First-principles data

Compound & Space group & System & Functional & Remark & Result \\
\hline
stibnite Sb2S3 & Pnma & H on S's site, on the 4c site with 3 Sb neighbours at a mean 2.75 Å & r²SCAN+rVV10 with HSE06 band edges & this method missed its lab check on levels & zero phonon line (hole capture at charge -1) 1.17 eV; relaxation energy (hole capture at charge -1) 0.68 eV; mean phonon energy (hole capture at charge -1) 16 meV; lower bound on the Huang Rhys factor (hole capture at charge -1) 41.9; classical barrier to nonradiative capture (hole capture at charge -1) 0.09 eV; emission width at 300 K (hole capture at charge -1) 0.45 eV \\
iPrOH adsorbed on bare GaAs(110) & - & molecular adsorption, coverage 0.74 nm⁻² & r²SCAN+rVV10 & - & deformation energy of the surface 0.14 eV; deformation energy of the adsorbate 0.06 eV; interaction energy of the deformed adsorbate and surface -1.35 eV; nonlocal dispersion term of the adsorption energy -0.26 eV \\
oxidative-addition intermediate for RhCl(CO)2(g) + GeH4(g) → RhH(GeH3)Cl(CO)2(g) & - & on the singlet surface, new bonds made with the old ones still present & ωB97X-D3(BJ) & - & entropy at 298 K and 1 bar relative to the separated reactants -135.2 J/(mol K); total Hirshfeld charge on the first reactant's atoms -0.10 e \\
N vacancy with added F near the HfO2/GaN(0001) interface & - & Ga-face GaN(0001)/HfO2, interface no. 1, 1.5 Å on the GaN side & DFT (r2SCAN) & one site in one model; the defect moves or rebonds away from this site; includes a wider rearrangement of the stack; its depth differs with its charge; not checked against measurements & binding energy (positive if bound) relative to a free F atom (Fermi level at the CBM of GaN) 3.72 eV \\
am-InGaZnO4 & - & O atom (bonded to 1 In, 1 Ga and 1 Zn; 2.62 Å from the defect) at an O vacancy holding one H (charge -1; as H on metal; the missing O was bonded to 1 In, 2 Ga and 1 Zn; nearest metals Ga at 1.5 Å, Zn at 1.7 Å, In at 2.4 Å, Ga at 2.5 Å and Ga at 2.9 Å) & LAK on r²SCAN geometries & such values missed their lab check; a learned potential made the glass; it may ionize in a larger cell; metals trap two of the electrons, and in HSE06 such forms are almost never as stable as charge +1 & quadrupole coupling C_Q of ¹⁷O 5.04 MHz \\
reaction Pt(CH2CHCH2)2* → Pt(CH2CHCH2)(CH2CHCH)* + H* on Si-terminated PtSi(011) (axes b < a < c) precovered with 3.8 CH3 per nm² & - & 1.58 nm² surface supercell & rev-vdW-DF2 & this method missed its lab check on clean surfaces' barriers; the layer rearranges into a higher form than its reference, and a lower one may exist; the barrier may be too high, as the path starts above the reactants' lowest state; the barrier may be too low, as DFT didn't follow the whole path & activation barrier from the adsorbed reactant 1.38 eV \\
INT3 of NH3-assisted hydrolysis of the Si-N bond in the Si₃N₄ cluster model Si(NHSiH3)2(NH2)-NHSiH3 in aqueous solution & - & 3 further explicit waters, etchant at 1 mol/L, associative path; at this point: adduct & B3LYP-D4/C-PCM & - & Si-N distance (bond to the leaving group) 2.002 Å; Si-O distance (new bond) 1.642 Å; angle between the new bond and the bond to the leaving group 87 degrees \\
amorphous indium gallium zinc oxide with an atomic ratio of In:Ga:Zn = 2:3:1 & - & O atom (bonded to 3 Ga; 2.85 Å from the defect) at an O vacancy (charge +2; the missing O was bonded to 1 In and 2 Ga; nearest metals Ga at 2.4 Å, In at 2.5 Å, Ga at 3.4 Å, In at 3.4 Å and Ga at 3.4 Å) & LAK on r²SCAN geometries & such values missed their lab check; a learned potential made the glass; includes a lasting rearrangement of the glass & quadrupole coupling C_Q of ¹⁷O 5.69 MHz \\